DFT results

Q: What does r2SCAN+rVV10 give for the reaction CH3S* → CH3* + S* at a full inhibitor layer of methanethiol (bound by MeSH → CH3S* + ½ H2; 6.2 per nm²) on pristine (100) surface of TiN (cell footprint 1.78 nm²)?
A: The d_TS(S–C) of the bond cleaved in the reaction is 2.32 Å, the TS imaginary frequency (lower bound) is 464 cm^-1 and the ZPE correction to the barrier is -0.09 eV.